First-principles data

33R-SiC (R3m), +0.8% uniaxial strain along [0001]; Tersoff (force field); E$_{strain}$ 1.109 meV per atom; σ (uniaxial, tension positive) 4.386 GPa
Mn2SSe (P-6m2), -2% uniaxial strain along [1-100]; SevenNet-l3i5 (machine-learned potential) (remark: doubtful: it relaxed to a cell whose proportions differ from the given one's by over 8%); E$_{strain}$ 2.135 meV per atom; σ (uniaxial, tension positive) -1.855 GPa
ordered Ba₀.₅Sr₀.₅HfO₃ (P4/mmm), +0.5% uniaxial strain along [001]; PBE; E$_{strain}$ 0.275 meV per atom; σ (uniaxial, tension positive) 1.446 GPa
Pd2Ag7Cu3Sn4 (Pm), -1.2% uniaxial strain along [001]; PBEsol (remark: doubtful); E$_{strain}$ 0.893 meV per atom